Computed values

Within transition-state theory on r2SCAN+rVV10 with PBEsol's prefactor, a Rh monomer at a close-packed step on V(110) (remark: this method missed its lab check on barriers; the adatom is metastable, as it's lower once it enters or rearranges the surface; the program warned about an electronic state) is found to have a per-path rate constant for adatom hopping on the terrace at 25 °C of 410000 s⁻¹, a per-path rate constant for adatom hopping on the terrace at 100 °C of 8.7e+06 s⁻¹, a per-path rate constant for adatom hopping on the terrace at 250 °C of 2.9e+08 s⁻¹ and a per-path rate constant for adatom hopping on the terrace at 400 °C of 2e+09 s⁻¹.
an Au monomer at a close-packed step on Ta(110) was studied in transition-state theory on RPBE with PBEsol's prefactor (remark: the same calculation in r2SCAN+rVV10 missed its lab check on barriers), where its per-path rate constant for adatom hopping on the terrace at 25 °C equals 1.1e+06 s⁻¹, its per-path rate constant for adatom hopping on the terrace at 100 °C equals 1.6e+07 s⁻¹, its per-path rate constant for adatom hopping on the terrace at 250 °C equals 3.7e+08 s⁻¹ and its per-path rate constant for adatom hopping on the terrace at 400 °C equals 2.1e+09 s⁻¹.
Within transition-state theory on r2SCAN+rVV10, an Ir monomer at a close-packed step on Pt(100) (remark: this method missed its lab check on barriers; the adatom is metastable, as it's lower once it enters or rearranges the surface; functionals disagree on its spin) is found to have a per-path rate constant for adatom hopping on the terrace at 25 °C of 2.4e-12 s⁻¹, a per-path rate constant for adatom hopping on the terrace at 100 °C of 1.6e-07 s⁻¹, a per-path rate constant for adatom hopping on the terrace at 250 °C of 0.050 s⁻¹ and a per-path rate constant for adatom hopping on the terrace at 400 °C of 56 s⁻¹.
Within transition-state theory on RPBE, a single adatom of Pt at a step of type A (square microfacet) on Co(0001) (remark: the same calculation in r2SCAN+rVV10 missed its lab check on barriers; only a scale, as the barrier is under 3 kT) is found to have a per-path rate constant for adatom hopping on the terrace at 400 °C of 1e+11 s⁻¹.
Within transition-state theory on r2SCAN+rVV10, a single adatom of Co at a step of type A (square microfacet) on Mg(0001) (remark: this method missed its lab check on barriers; the adatom is metastable, as it's lower once it enters or rearranges the surface) is found to have a per-path rate constant for adatom hopping on the terrace at 25 °C of 6.3e+10 s⁻¹.
a single adatom of Bi at a step of type A (square microfacet) on Ag(111) was studied in transition-state theory on RPBE with r2SCAN+rVV10's prefactor (remark: the same calculation in r2SCAN+rVV10 missed its lab check on barriers; only a scale, as the barrier is under 3 kT), where its per-path rate constant for adatom hopping on the terrace at 25 °C equals 1.6e+11 s⁻¹, its per-path rate constant for adatom hopping on the terrace at 100 °C equals 2.5e+11 s⁻¹, its per-path rate constant for adatom hopping on the terrace at 250 °C equals 4e+11 s⁻¹ and its per-path rate constant for adatom hopping on the terrace at 400 °C equals 5.2e+11 s⁻¹.
Within transition-state theory on RPBE with PBEsol's prefactor, a single adatom of Co at a step of type A (square microfacet) on Pd(111) (remark: the same calculation in r2SCAN+rVV10 missed its lab check on barriers; the adatom is metastable, as it's lower once it enters or rearranges the surface; the slab's magnetism may be an artefact; only a scale, as the barrier is under 3 kT) is found to have a per-path rate constant for adatom hopping on the terrace at 250 °C of 2.4e+11 s⁻¹ and a per-path rate constant for adatom hopping on the terrace at 400 °C of 4.2e+11 s⁻¹.